DFT results

Task: estimate the r²SCAN + Landauer transport result for titanium at the symmetric [-111] tilt boundary Σ13 (431) of bcc molybdenum (occupying Mo lattice sites, 0.99 solutes per nm²) (remark: this method missed its lab check on pure metals' clean boundaries; the solute hardly binds there; the solute's site lies off the boundary plane; may not be converged).
Answer: excess specific resistance relative to the clean boundary 0.015 fΩ m², area-specific resistance 0.826 fΩ m², average electron reflection coefficient 49.4 % and G/A (Landauer) 0.5988 ×10¹⁵ S/m²